clean (110) facet of W, reaction HfCl4 → HfCl3* + Cl* at a full inhibitor layer of benzoic acid (bound by PhCOOH → C7H5O2* + ½ H2; 2.0 per nm²), 1.48 nm² supercell, gas pressure 10 Pa by transition-state theory on rev-vdW-DF2//r2SCAN+rVV10 (remark: not checked against measurements; from a constrained structure, not a true saddle; no saddle was found; the inhibitors move aside, over an unknown barrier; with estimated vibrations) → log10(r_fwd / s⁻¹) per site at 250 °C, reverse reaction neglected 3.6